DFT results

ωB97M-V//ωB97X-D3(BJ) predicts that the gas-phase dissociative ionization e⁻ + SiCl(NMe2) → Si(NMe2)⁺ + Cl + 2 e⁻ (remark: not checked against measurements) has a reaction threshold energy from thermochemistry at 0 K of 10.84 eV.
B2GP-PLYP-D3(BJ)//ωB97X-D3(BJ) predicts that the gas-phase dissociative electron attachment e⁻ + Sn(iPr) → Sn⁻ + iPr (remark: not checked against measurements) has a reaction threshold energy from thermochemistry at 0 K of 0.76 eV.
B2GP-PLYP-D3(BJ)//ωB97X-D3(BJ) predicts that the gas-phase dissociative electron attachment e⁻ + InH2(OEt) → InH(OEt) + H⁻ (remark: not checked against measurements) has a reaction threshold energy from thermochemistry at 0 K of 2.34 eV.
ωB97M-V//ωB97X-D3(BJ) gives the gas-phase dissociative ionization e⁻ + CH2Ph → C7H6 (SMILES [CH]c1ccccc1) + H⁺ + 2 e⁻ (parent molecule: benzyl radical) (remark: not checked against measurements; a ground state's spin is unsure) a reaction threshold energy from thermochemistry at 0 K of 18.17 eV.
B2GP-PLYP-D3(BJ)//ωB97X-D3(BJ) gives the gas-phase dissociative electron attachment e⁻ + WO2(OMe) → WO2 + OCH3⁻ (remark: not checked against measurements) a reaction threshold energy from thermochemistry at 0 K of 3.48 eV.
ωB97M-V//ωB97X-D3(BJ) gives the gas-phase dissociative ionization e⁻ + GaMeEt → GaEt + CH3⁺ + 2 e⁻ (remark: not checked against measurements) a reaction threshold energy from thermochemistry at 0 K of 11.17 eV.
ωB97M-V//ωB97X-D3(BJ) predicts that the gas-phase dissociative electron attachment e⁻ + AlCl(NEt2) → Al(NEt2) + Cl⁻ (remark: not checked against measurements) has a reaction threshold energy from thermochemistry at 0 K of -0.38 eV.
B2GP-PLYP-D3(BJ)//ωB97X-D3(BJ) predicts that dissociative electron ionisation of an isolated CF₃CHO molecule into CF₃⁺, neutral HCO and 2 outgoing electrons (parent molecule: trifluoroacetaldehyde) (remark: this method's mean absolute error is over its lab check's limit) has a reaction threshold energy from thermochemistry at 0 K of 12.46 eV.
PBE0-D3(BJ)//ωB97X-D3(BJ) predicts that the gas-phase dissociative ionization e⁻ + SbH2 → SbH⁺ + H + 2 e⁻ (remark: not checked against measurements) has a reaction threshold energy from thermochemistry at 0 K of 11.27 eV.
PBE0-D3(BJ)//ωB97X-D3(BJ) predicts that the gas-phase dissociative ionization e⁻ + Si(OMe)3(OEt) → Si(OMe)3 + OEt⁺ (rearranged) + 2 e⁻ (remark: not checked against measurements) has a reaction threshold energy from thermochemistry at 0 K of 11.41 eV.
PBE0-D3(BJ)//ωB97X-D3(BJ) predicts that the gas-phase dissociative ionization e⁻ + ZnMe(iBu) → ZnMe⁺ + iBu + 2 e⁻ (remark: not checked against measurements) has a reaction threshold energy from thermochemistry at 0 K of 10.15 eV.
ωB97M-V//ωB97X-D3(BJ) predicts that the TiF₄⁻/TiF₄(py) DEA channel (gas phase, intact pyridine as the neutral fragment) (py: pyridine) (remark: not checked against measurements) has a reaction threshold energy from thermochemistry at 0 K of -0.92 eV.
r²SCAN-D4//ωB97X-D3(BJ) gives the gas-phase electron-impact dissociative ionization e + HfF(NH₂) → Hf(NH₂)⁺ + F + 2e (remark: not checked against measurements; the spin-orbit correction may lower a closed shell slightly too much) a reaction threshold energy from thermochemistry at 0 K of 13.14 eV.
r²SCAN-D4//ωB97X-D3(BJ) gives the gas-phase electron-impact dissociative ionization e + GaI₃ → GaI₂⁺ + I + 2e (remark: not checked against measurements) a reaction threshold energy from thermochemistry at 0 K of 10.23 eV.
B2GP-PLYP-D3(BJ)//ωB97X-D3(BJ) predicts that the gas-phase ion-pair formation e⁻ + GaMe(OiPr) → Ga(OiPr)⁺ + CH3⁻ + e⁻ (remark: not checked against measurements) has a reaction threshold energy from thermochemistry at 0 K of 9.76 eV.
PBE0-D3(BJ)//ωB97X-D3(BJ) gives the gas-phase dissociative electron attachment e⁻ + GeEtCl2 → GeCl2⁻ + C2H5 (remark: not checked against measurements) a reaction threshold energy from thermochemistry at 0 K of -0.28 eV.
ωB97M-V//ωB97X-D3(BJ) predicts that the gas-phase dissociative electron attachment e⁻ + Zr(CH2SiMe3)Cl3 → ZrCl3⁻ + CH2SiMe3 (remark: not checked against measurements; a ground state's spin is unsure) has a reaction threshold energy from thermochemistry at 0 K of 1.75 eV.
ωB97M-V//ωB97X-D3(BJ) predicts that the gas-phase dissociative ionization e⁻ + InH2Ph → InH2⁺ + Ph + 2 e⁻ (remark: not checked against measurements) has a reaction threshold energy from thermochemistry at 0 K of 9.88 eV.
B2GP-PLYP-D3(BJ)//ωB97X-D3(BJ) gives the gas-phase dissociative electron attachment e⁻ + RhCp(OH2) → Rh(OH2)⁻ (as loosely held pieces) + Cp (remark: not checked against measurements) a reaction threshold energy from thermochemistry at 0 K of 2.43 eV.
PBE0-D3(BJ)//ωB97X-D3(BJ) predicts that the gas-phase dissociative ionization e⁻ + Hf(iPr)(OMe)3 → Hf(OMe)3 + iPr⁺ + 2 e⁻ (remark: not checked against measurements) has a reaction threshold energy from thermochemistry at 0 K of 10.19 eV.
B2GP-PLYP-D3(BJ)//ωB97X-D3(BJ) gives the gas-phase ion-pair process e⁻ + Mg(NH₂)₂ → Mg(NH₂)⁺ + NH₂⁻ + e⁻ (remark: not checked against measurements) a reaction threshold energy from thermochemistry at 0 K of 10.02 eV.
B2GP-PLYP-D3(BJ)//ωB97X-D3(BJ) gives the gas-phase dissociative ionization e⁻ + BCl3(NMe3) → BCl3 + NMe3⁺ + 2 e⁻ (remark: not checked against measurements) a reaction threshold energy from thermochemistry at 0 K of 9.04 eV.
r²SCAN-D4//ωB97X-D3(BJ) gives dissociative electron capture by WO(OH)₂ in the gas phase giving WO(OH) + OH⁻ (remark: not checked against measurements) a reaction threshold energy from thermochemistry at 0 K of 3.57 eV.
ωB97M-V//ωB97X-D3(BJ) predicts that the gas-phase dissociative electron attachment e⁻ + ZnPh → Zn + Ph⁻ (remark: not checked against measurements) has a reaction threshold energy from thermochemistry at 0 K of -0.09 eV.
B2GP-PLYP-D3(BJ)//ωB97X-D3(BJ) predicts that the gas-phase dissociative electron attachment e⁻ + SiMe(vinyl) → SiMe + C2H3⁻ (remark: not checked against measurements) has a reaction threshold energy from thermochemistry at 0 K of 3.03 eV.
CCSD(T)//ωB97X-D3(BJ) predicts that the gas-phase electron-impact dissociative ionization e + WCl₅ → WCl₄⁺ + Cl + 2e (remark: not checked against measurements) has a reaction threshold energy from thermochemistry at 0 K of 10.86 eV.
B2GP-PLYP-D3(BJ)//ωB97X-D3(BJ) gives the gas-phase ion-pair formation e⁻ + AlH2(hmds) → AlH(hmds)⁺ (rearranged) + H⁻ + e⁻ (hmds: bis(trimethylsilyl)amido) (remark: not checked against measurements) a reaction threshold energy from thermochemistry at 0 K of 8.63 eV.
CCSD(T)//ωB97X-D3(BJ) gives the electron-attachment-induced fragmentation of vapor-phase CoOF into CoF⁻ and neutral O (remark: not checked against measurements; some of this molecule's thresholds have a large triples correction) a reaction threshold energy from thermochemistry at 0 K of 3.14 eV.
ωB97M-V//ωB97X-D3(BJ) gives the gas-phase ion-pair formation e⁻ + SiF(OMe) → SiF⁺ + OCH3⁻ + e⁻ (remark: not checked against measurements) a reaction threshold energy from thermochemistry at 0 K of 10.69 eV.
r²SCAN-D4//ωB97X-D3(BJ) gives the gas-phase dissociative electron attachment e⁻ + TiF2Cl2 → TiFCl2⁻ + F (remark: not checked against measurements) a reaction threshold energy from thermochemistry at 0 K of 4.26 eV.
PBE0-D3(BJ)//ωB97X-D3(BJ) predicts that the gas-phase dissociative electron attachment e⁻ + InH2(iPr) → InH2 + iPr⁻ (remark: not checked against measurements) has a reaction threshold energy from thermochemistry at 0 K of 2.56 eV.
PBE0-D3(BJ)//ωB97X-D3(BJ) gives the gas-phase dissociative electron attachment e⁻ + SnF4(NMe3) → SnF4⁻ + NMe3 (remark: not checked against measurements) a reaction threshold energy from thermochemistry at 0 K of -1.08 eV.